Q: What does PBE give for Ti7Cu3Al4 (P4mm) (-1% biaxial strain in the (001) plane) (remark: doubtful)?
A: The largest spin moment on one atom is 0.299 μB.

Task: estimate the rev-vdW-DF2 result for monoclinic MnNiP2S6 (No. 5) (-2.4% biaxial strain in the (001) plane).
Answer: largest spin moment on one atom 4.005 μB, energy relative to the unstrained cell 11.47 meV/atom and mean in-plane stress, positive in tension -4.053 GPa